Simulation summary

formula	theory	separation work [J/m^2]	closest atomic contact across the interface [Å]	contact potential difference [eV]
C2/m Ni3Sn4(20-1) on P21/m MoTe2(001)	r²SCAN+rVV10	0.75	2.54	-0.31